Computed values

1. (001) rock-salt sodium hydride surface, 16.8 Å thick film: DFT-r2SCAN slab thickness between the outermost nuclei 14.37 Å
2. tetragonal LaSbTe [#129], neutral Sb-on-Te antisite (SbTe), cell size N_atoms = 24: DFT-PBEsol mean outward displacement of first-shell atoms from the defect site 0.009 Å, greatest distance moved by any host atom 0.032 Å
3. (100) tetragonal AlB2N3 surface [#119], 4.1 Å thick film: DFT-PBEsol surface energy σ 2.64 J/m2
4. rhombohedral ZnAl3C3 [#160]: DFT-r2SCAN (remark: doubtful) D(E) averaged from about 0.4 eV below to about 0.4 eV above EF 0.383 states/eV per atom
5. (11-20) trigonal Zn3SSe2 surface [#156], 8.0 Å thick film: DFT-PBE calculated Eg 2.01 eV
6. HfO2 [Pbca], (001) surface, 10.1 Å film: DFT-PBEsol calculated Eg 3.30 eV; vs experiment: bulk HfO2 (phase not stated): band gap 5.8 eV (approximate)
7. Li2LaAl [Fm-3m], neutral Li vacancy, 32-atom cell: optB88-vdW D(E) averaged from about 0.4 eV below to about 0.4 eV above EF 0.518 states/eV per atom
8. (010) monoclinic ordered NiGe0.5Si0.5 surface [#11], 6.7 Å thick film: DFT-PBEsol mean nearest-neighbour distance 2.263 Å, slab thickness between the outermost nuclei 5.208 Å, separation of the closest pair of atoms 2.230 Å
9. (10-10) trigonal CoNi2Si6 surface [#164], 6.6 Å thick film: PET-OMat-S (machine-learned potential) surface energy σ 1.49 J/m2
10. GeSb2Se4, Bi substituting for Sb (site 2 of 2) in a sheet, 1 in 8: vdW-DF-cx (remark: doubtful) IP 5.77 eV
11. Cs3RbPd2Bi2As2 [Amm2]: DFT (LDA) (remark: doubtful: the cell and its end members may not have kept one structure) ΔE_mix vs. Amm2 Cs2PdBiAs and Amm2 Rb2PdBiAs 3.869 meV/atom
12. hexagonal ordered Si0.5Ge0.5 [#187], substitutional Al impurity at the Si site (AlSi), +0.8% equibiaxial strain parallel to (0001), Al doping level 6.25%: DFT-r2SCAN calculated maximum gap around the Fermi energy 0.497 eV, calculated occupied-unoccupied gap 0.000 eV; vs experiment: Si0.5Ge0.5 (alloy, amorphous): optical gap 1.43 eV (film, hydrogenated a-Si,Ge:H, about 50 at.% Ge, magnetron sputtered, Tauc plot)